First-principles data

langasite-type BTGS, point defect V_O^{×} by r2SCAN meta-GGA → change in net spin moment caused by a single vacancy 0.00 μB
orthorhombic gallium ferrite, point defect V_Fe^{×} by r2SCAN+U → change in net spin moment caused by a single vacancy 4 μB
In4Te3 [Pnnm], neutral Te vacancy by r2SCAN+rVV10 → change in net spin moment caused by a single vacancy 0.00 μB
AgGa2AsSe2 [#119], point defect V_Se^{×} by r2SCAN meta-GGA → change in net spin moment caused by a single vacancy 0.00 μB
Sr3PaO6 [#148], point defect V_O^{×} by r2SCAN meta-GGA → change in net spin moment caused by a single vacancy -2.06 μB
Ca2InN [#63], point defect V_N^{×} by r2SCAN meta-GGA → change in net spin moment caused by a single vacancy 0.00 μB
GaAlTe2 [#187], point defect V_Ga^{×} by r2SCAN meta-GGA → change in net spin moment caused by a single vacancy 0.30 μB
LaRh3Pb2 [#191], point defect V_Rh^{×} by r2SCAN meta-GGA → change in net spin moment caused by a single vacancy 0.00 μB